Simulation summary

Q: What does the study of adsorption in HSE06 (starting from r2SCAN's structures) give for the (111) facet of In₄SnS₄ in Pa3̄?
A: The HSE06-calculated sulfur adsorption energy ΔE_S is -0.30 eV.

Q: What does HSE06 give for K₄MgCl₆ in R3̄c?
A: The computed band gap is 6.49 eV.

Q: What does r2SCAN give for Sr4SiN4 in P-1?
A: The volume per atom is 17.3 A^3/atom.

Task: estimate the r2SCAN result for Ca₁₅CdAl₂₄O₅₂ in R3m.
Answer: net magnetic moment μ 0.00 μB per atom

Task: estimate the r2SCAN+rVV10 result for the (110) facet of TlHP₂O₇ in P2₁/c.
Answer: E_surf 0.62 J m-2

Q: What does r2SCAN give for HgCd₄S₅ in Cmc2₁?
A: The volume per atom is 25.5 A^3/atom.

Task: estimate the r2SCAN result for the (0001) facet of β-Mn₃Al₉Si.
Answer: E_surf 1.49 J m-2

Q: What does r2SCAN give for the (11-20) surface of Li5InSn in R3m?
A: The workfunction is 3.62 eV.